Calculated properties

We ran HSE06 on interstitial H near the interfaces of Hf$_{0.5}$Zr$_{0.5}$O$_{2}$ on an interfacial SiO$_{2}$ layer on Si(001) (6.5 Å into the Si from interface 1, the upper (001) face of Si against SiO2, bonded to 2 Si at charge +1, bonded to 1 Si at charge -1) (remark: one site in one model; a metastable level; this method missed its lab check) and found that its ε(0/-1) − E$_{VBM}$, Si is 0.68 eV, its thermodynamic transition level (0/-1), energy below the conduction band minimum of Si is 0.45 eV, its ε(0/-1) − E$_{VBM}$, a-SiO$_{2}$ is 4.65 eV, its thermodynamic transition level (0/-1), energy below the conduction band minimum of amorphous SiO$_{2}$ is 2.82 eV, its ε(0/-1) − E$_{VBM}$, a-Hf$_{0.5}$Zr$_{0.5}$O$_{2}$ is 3.79 eV and its thermodynamic transition level (0/-1), energy below the conduction band minimum of amorphous Hf$_{0.5}$Zr$_{0.5}$O$_{2}$ is 1.52 eV.

When an isolated pair of neutral Cr and Ga atoms (lowest electronic state found, head-on collision, by centre-of-mass energy) is calculated with scalar-relativistic PBE0 (remark: not checked against measurements), the minimum interatomic separation R$_{min}$ in a collision at 1 eV is 1.955 angstrom, the minimum interatomic separation R$_{min}$ in a collision at 3 eV is 1.783 angstrom, the minimum interatomic separation R$_{min}$ in a collision at 10 eV is 1.526 angstrom, the minimum interatomic separation R$_{min}$ in a collision at 30 eV is 1.265 angstrom, the minimum interatomic separation R$_{min}$ in a collision at 100 eV is 0.991 angstrom and the minimum interatomic separation R$_{min}$ in a collision at 300 eV is 0.749 angstrom.